Calculated properties

SrNi2(AsO4)2 (No. 148); r2SCAN+U, with HSE06's ε∞; top of the phonon spectrum at Γ with the LO–TO correction applied: 926 cm^-1
Ca2Mn3O8 (C2/m); r2SCAN, with HSE06's ε∞; top of the phonon spectrum at Γ with the LO–TO correction applied: 740 cm^-1
Ca3Mo2O7 (No. 36); r2SCAN, with PBEsol+U's ε∞; top of the phonon spectrum at Γ with the LO–TO correction applied: 753 cm^-1
pyrophanite (manganese titanate) (No. 148); r2SCAN+U, with HSE06's ε∞; top of the phonon spectrum at Γ with the LO–TO correction applied: 763 cm^-1
MgMnO3 (R-3); r2SCAN+U, with HSE06's ε∞; top of the phonon spectrum at Γ with the LO–TO correction applied: 746 cm^-1
Ca3V2O7 (No. 36); r2SCAN+U, with HSE06's ε∞; top of the phonon spectrum at Γ with the LO–TO correction applied: 784 cm^-1
YMoO3 (No. 62); r2SCAN, with HSE06's ε∞; top of the phonon spectrum at Γ with the LO–TO correction applied: 692 cm^-1
PuNbO4 (No. 15); r2SCAN, with HSE06's ε∞; top of the phonon spectrum at Γ with the LO–TO correction applied: 823 cm^-1